Simulation summary

* clean Rh(111) surface, surface Rh atom (bonded to 9 Rh, and to W of the adsorbate; 0.2 Å above the adsorbate-free surface's top heavy atom) beside intact adsorbed WCl6, surface concentration Γ = 1.01 nm⁻²: RPBE ΔSCF on r2SCAN+rVV10 geometries (remark: its lab check passed, but had no case like this; at best metastable, as a reacted form is lower) core-level Rh 3d5/2 binding energy (from the Fermi level, calibrated to one measured line) 306.88 eV, core-level Rh 3d5/2 binding-energy shift (relative to the substrate's own line) -0.34 eV